First-principles data

crystal & case & functional & remark & result \\
\hline
gaseous NiI(NH2) & name: amidoiodonickel & PBE0-D3(BJ)//ωB97X-D3(BJ) & not checked against measurements; probably a little low, as the bonds to iodine come out too short & electron affinity at the fixed neutral geometry 2.02 eV; anion vertical detachment energy 2.09 eV \\
non-crystalline In–Ga–Zn oxide with [In]:[Ga]:[Zn] = 1:1:2 & H atom (neighbours In at 1.72 Å (which has 4 O); nearest O at 2.52 and 2.66 Å) at an O vacancy holding one H (charge +1; as H on metal; the missing O was bonded to 2 In and 2 Zn; nearest metals In at 1.9 Å, Zn at 2.5 Å, In at 2.6 Å, Zn at 3.0 Å and Zn at 3.4 Å) & r²SCAN & such values missed their lab check, which had only other elements; a learned potential made the glass & electric quadrupole coupling constant C_Q of the ²H nucleus 0.060 MHz; η$_{Q}$ 0.07 \\
hydrolytic cleavage of the silicon–oxygen bond of the SiO$_{2}$ model compound Si(OSiH$_{3}$)F$_{2}$-OSiH$_{3}$ facilitated by aqueous H$_{3}$PO$_{4}$ & with 3 extra explicit water molecules and 1 M etchant, via an associative route other than the lowest route identified & PBE0-D3(BJ)/SMD//B3LYP-D4 & this method missed its lab check & Δ‡G at 25 °C (greatest increase from the reactants or any preceding local minimum) 66.3 kJ mol⁻¹ \\
gas-phase reaction GaH3 + H2S → GaH2(SH) + H2 & - & transition-state theory on ωB97M-V//PBE0-D3(BJ) & not checked against measurements; the barrier from the reactants' complex may be much higher & log10 of the pseudo-first-order rate coefficient (s⁻¹) at 200 °C under 100 Pa of the co-reactant -1.0; log10 of the pseudo-first-order rate coefficient (s⁻¹) at 300 °C under 100 Pa of the co-reactant -0.2; log10 of the pseudo-first-order rate coefficient (s⁻¹) at 400 °C under 100 Pa of the co-reactant 0.4 \\
non-crystalline In–Ga–Zn oxide with [In]:[Ga]:[Zn] = 1:2:1 & O atom (bonded to 2 Ga and 1 Zn; 3.19 Å from the defect) at interstitial H (charge -1; as a hydroxyl; nearest metals Ga at 2.5 Å, Ga at 2.6 Å, Zn at 2.6 Å, In at 2.8 Å and Ga at 2.8 Å) & r²SCAN & such values missed their lab check; a learned potential made the glass; it may ionize in a larger cell; metals trap two of the electrons, and in HSE06 such forms are almost never as stable as charge +1 & ¹⁷O quadrupole coupling constant (C_Q) 4.79 MHz; η$_{Q}$ 0.38 \\
nitrogen-on-oxygen substitutional defect in InGaZnO$_{4}$ (amorphous, low density, 5.53 g/cm³) & in place of O that had bonds to Ga (1.86 Å), Zn (1.94 Å) and In (2.32 and 2.40 Å), n-type limit (E$_{F}$ at CBM), ½N$_{2}$ and ½O$_{2}$ reservoirs & HSE & a learned potential made the glass; not checked against measurements, and a related check on crystals missed; one site in one model & defect formation energy, q = +1 5.99 eV; defect formation energy, q = -1 3.87 eV \\
aqueous cleavage of the Ge-Ge bond of Ge(GeH3)(OH)2-GeH3 (a cluster model of germanium) by HF with HCl & associative route in 1 M pre-associated etchant with 3 extra explicit solvent waters & ωB97M-V/SMD//B3LYP-D4 & this method missed its lab check; ωB97M-V's barriers for Ge and SiGe are far above those from measured etch rates & Δ‡G at 25 °C (greatest increase from the reactants or any preceding local minimum) 139.4 kJ mol⁻¹; decadic logarithm of the Eyring–Polanyi rate per bond in s⁻¹ at 25 °C with the pre-formed etchant complex at 1 mol dm⁻³ -11.6 \\
polar orthorhombic (Pca21) ZrO2 with Al on 6.25% of the cation sites and Ta on 6.25% of the cation sites & (001) film at 0% biaxial strain, one quasi-random Zr28Al2Ta2O64 cell & r²SCAN & not checked against measurements & calculated VBM–CBM gap (counting any defect levels) 4.15 eV \\
TiCl$_{4}$ adsorbed on H-terminated diamond(111) (one H per surface C) & not dissociated, surface concentration 1.14E14 cm-2 & r2SCAN+rVV10 & the gap nearly closes, so it's sensitive to the cell and method & Q$_{Bader}$(adsorbate), net -0.13 e; change in vacuum level on adsorption 0.57 eV \\
wurtzite Al$_{0.75}$Sc$_{0.25}$N with Ca on 18.8% of the cation sites and compensating vacancies on 6.25% of the N sites & zero pressure, one Al$_{27}$Sc$_{12}$Ca$_{9}$N$_{45}$ SQS, single-domain state & HSE & not checked against measurements & elastic tensor component C$_{11}$ 195 GPa; elastic tensor component C$_{12}$ 113 GPa; elastic tensor component C$_{13}$ 104 GPa; elastic tensor component C$_{33}$ 150 GPa; elastic tensor component C$_{44}$ 103 GPa \\
hydrogen interstitial (H_i) in a-In-Ga-Zn-O with In:Ga:Zn = 3:1:2 & charge -1, hydroxyl O bonded to Zn at 1.99 and 2.04 Å and In at 2.40 Å, next O at 1.72 Å from H & r²SCAN & a learned potential made the glass; this method's wavenumbers just missed their lab check & harmonic wavenumber of the O–H stretching mode 3125 cm^-1; O–H bond length 0.995 Å; Bader charge on H 0.61 e \\
interstitial N in a stack of monoclinic HfO2(010) between W(110) electrodes with 5.6 more O per nm² & 1.7 Å from the outermost electrode layer at interface 1, areal density 9.4×10¹³ cm⁻² & LAK & one site in one model; the defect moves or rebonds away from this site & number of electrons the electrode gains from the defect, from Bader analysis -1.37; Bader charge of the N atom -1.62 e \\
gaseous AlCl2(dmp) & name: dichloro(3-dimethylaminopropyl)aluminium & B2GP-PLYP-D3(BJ)//ωB97X-D3(BJ) & not checked against measurements; the ion is at best metastable & anion vertical detachment energy 1.43 eV \\
AlN with dual cation substitution by Zn (4.17%) and V (2.08%) in the layered-hexagonal (h-BN-type) phase, layers held planar & 0 GPa, Al$_{45}$Zn$_{2}$VN$_{48}$ quasirandom supercell, single configuration & r2SCAN+rVV10 & - & effective CN of N 4.6; mean N bond length 1.945 Å \\
bcc-Ta(110)/fcc-Ir(111) heterostructure & layers listed bottom to top, 5:6 commensurate supercell, up to 0.6% strain, close-packed directions misaligned by 19° between successive crystals & LAK + Landauer transport & the same calculation in r2SCAN missed its lab check; an idealized interface & areal resistance 0.846 fΩ m²; electron reflection coefficient R (mean), bottom Ta side incidence 56.6 %; 1 − T̄ for electrons incident from the upper Ir (T̄ = mean transmission probability) 62.2 %; G/A (Landauer) 0.7024 ×10¹⁵ S/m² \\
NiCp2 adsorbed on bare CoSi2(111), ending in a Si-Co-Si trilayer & not dissociated, surface concentration 0.91E14 cm-2 & r2SCAN+rVV10 & partly dissociated, with a bond stretched by over 18% & largest change in C-H bond length on adsorption 0.098 Å; maximum change in C–C bond length upon adsorption 0.058 Å \\